C (space group Fd-3m), in hydrostatic tension | r²SCAN | length of the most stretched C–C bond at 22% mean linear strain 1.880 Å